Within DFT-PBEsol, KPbF3 [Pm-3m] (remark: doubtful) is found to have a lowest optical phonon at the zone centre (negative if imaginary) of -156.3 cm⁻¹, a mean electronic relative permittivity of 2.831 and a long-wavelength refractive index (mean over directions) of 1.683.